Computed values

## Ca$_{2}$IrZnC (P4/mmm, #123)
DFT (PBEsol) results
formation energy per atom: -0.25 eV per atom

## FeIr$_{5}$ (Cmmm, #65), -1.2% axial strain in the [100] direction
r2SCAN meta-GGA results
density of states within about 0.4 eV of the Fermi energy: 0.908 states/eV per atom
Γ-point frequency of the computational cell's topmost phonon branch: 215.6 cm⁻¹
largest atomic spin magnetic moment: 3.232 μB
strain energy per atom: 2.389 meV atom⁻¹
uniaxial stress σ (positive in tension): -4.419 GPa

## α-Sn (Fd-3m), -3% uniaxial strain along [110], other dimensions held
v2-sregTM results
density of states within about 0.2 eV of the Fermi energy: 0.039 states/eV per atom

## omega-Zr (P6/mmm)
r2SCAN meta-GGA results
density of states within about 0.2 eV of the Fermi energy: 0.905 states/eV per atom
⟨v$_{F}$⟩: 3.467 10⁵ m/s

## NbRuNiAl (I-4m2, #119)
HSE06 hybrid DFT results
formation energy per atom: -0.58 eV per atom

## Cd$_{5}$HgS$_{4}$Se$_{2}$ (P-3m1, #164)
DFT (PBEsol) results
formation energy per atom: -0.44 eV per atom

## LaNaOTe (P4/nmm)
DFT (PBEsol) results
lowest zone-centre optic mode frequency (negative when imaginary): 60.59 cm⁻¹
mean electronic dielectric constant ε$_{∞}$: 6.285
mean long-wavelength refractive index: 2.507
linear birefringence (e-ray index minus o-ray index): -0.116

## Zn$_{3}$CdS$_{2}$Se$_{2}$ (Cm, #8)
DFT (PBEsol) results
longitudinal wave velocity of the polycrystalline aggregate: 4.493 km/s
transverse sound velocity v$_{t}$ of the polycrystalline aggregate: 2.269 km/s
θ$_{D}$ from the mean sound velocity: 269.9 K